DFT results

Q: What does DD-PBE0 on HSE06 geometries give for the complex formed by Ti substituting for Hf and a vacancy on the O sublattice in ferroelectric orthorhombic hafnium dioxide (charge -1, spin 1/2, on the O site with 4 Hf at a mean 2.18 Å, about C1 symmetry, nucleus: O with 1 Ti at 2.09 Å and 3 Hf at 2.15 to 2.27 Å, 2.09 Å from the atom with the most spin) (remark: the electron may be partly the host's own)?
A: The ¹⁷O isotropic hyperfine coupling constant is 2.82 MHz, the axial component of the ¹⁷O hyperfine tensor, (A∥ − A_iso)/2 is -1.63 MHz and the Voronoi spin population of the atom is 0.012 electrons.

Task: estimate the r2SCAN on HSE06 geometries result for Be substituting for Al in alpha-aluminium oxide (charge +2, spin 3/2, about C3 symmetry, nucleus: O with 1 Be at 1.58 Å and 3 Al at 1.88 to 2.05 Å, 2.76 Å from the atom with the most spin, mean of 3 alike) (remark: in a test radical the isotropic part was over 25% off the all-electron value).
Answer: ¹⁷O isotropic hyperfine coupling constant -1.99 MHz and axial component of the ¹⁷O hyperfine tensor, (A∥ − A_iso)/2 -2.29 MHz

Task: estimate the r2SCAN on HSE06 geometries result for Sc on Hf's site next to interstitial H in HfZrO4 [Pc] (polar orthorhombic phase, Hf and Zr in alternate (001) planes, charge +1, spin 1/2, about C1 symmetry, nucleus: O with 1 Hf at 2.03 Å, 1 Sc at 2.11 Å and 1 Zr at 2.16 Å, 2.65 Å from the atom with the most spin) (remark: in a test radical the isotropic part was over 25% off the all-electron value).
Answer: ¹⁷O isotropic hyperfine coupling constant -13.8 MHz and axial component of the ¹⁷O hyperfine tensor, (A∥ − A_iso)/2 -14.0 MHz

Q: What does r2SCAN on HSE06 geometries give for the complex formed by F substituting for O and Ti substituting for Mg in cubic magnesium monoxide [No. 225] (charge +1, spin 1, about C4v symmetry, nucleus: O with 6 Mg at 2.09 to 2.10 Å, 4.69 Å from the atom with the most spin, mean of 4 alike) (remark: in a test radical the isotropic part was over 25% off the all-electron value)?
A: The ¹⁷O isotropic hyperfine coupling constant is -0.52 MHz and the axial component of the ¹⁷O hyperfine tensor, (A∥ − A_iso)/2 is -0.14 MHz.

Task: estimate the PBEsol on HSE06 geometries result for the complex formed by Nb substituting for Zr and Si substituting for Zr in monoclinic zirconium oxide (charge -1, spin 1, about C1 symmetry, nucleus: O with 3 Zr at 2.14 to 2.22 Å and 1 Nb at 2.21 Å, 2.21 Å from the atom with the most spin).
Answer: ¹⁷O isotropic hyperfine coupling constant 1.21 MHz, axial component of the ¹⁷O hyperfine tensor, (A∥ − A_iso)/2 -2.55 MHz, ¹⁷O quadrupole coupling constant -1.40 MHz and Voronoi spin population of the atom 0.056 electrons

Task: estimate the r2SCAN on HSE06 geometries result for the complex formed by B substituting for Si and Hf substituting for Si in alpha-quartz silicon(IV) oxide (charge 0, spin 1/2, about C1 symmetry, nucleus: O with 1 B at 1.49 Å and 1 Si at 1.65 Å, 2.09 Å from the atom with the most spin) (remark: in a test radical the isotropic part was over 25% off the all-electron value).
Answer: ¹⁷O isotropic hyperfine coupling constant -56.7 MHz and axial component of the ¹⁷O hyperfine tensor, (A∥ − A_iso)/2 -68.3 MHz

Task: estimate the DD-PBE0 on HSE06 geometries result for the complex formed by Li substituting for Ga and Ti substituting for Ga in monoclinic gallia (charge +1, spin 1, on the Ga site with 4 O at a mean 1.84 Å and the Ga site with 6 O at a mean 2.00 Å, about C1 symmetry, nucleus: O with 2 Ga at 1.89 to 2.01 Å and 1 Li at 1.93 Å, with the most spin).
Answer: ¹⁷O isotropic hyperfine coupling constant -31.0 MHz, axial component of the ¹⁷O hyperfine tensor, (A∥ − A_iso)/2 -63.5 MHz, ¹⁷O quadrupole coupling constant -12.5 MHz and Voronoi spin population of the atom 0.831 electrons

Q: What does hybrid DFT (HSE06) give for Sb on Sn's site next to a vacancy of Sn in rutile SnO2 [P42/mnm] (charge -2, spin 1/2, about C1 symmetry, nucleus: O with 2 Sn at 2.06 to 2.09 Å, with the most spin) (remark: not fully relaxed)?
A: The ¹⁷O isotropic hyperfine coupling constant is -50.5 MHz, the axial component of the ¹⁷O hyperfine tensor, (A∥ − A_iso)/2 is -133 MHz, the ¹⁷O quadrupole coupling constant is -14.2 MHz, the asymmetry of the EFG tensor is 0.69, the Voronoi spin population of the atom is 0.912 electrons and the spin-up minus spin-down s occupation in the atom's PAW sphere is 0.013 electrons.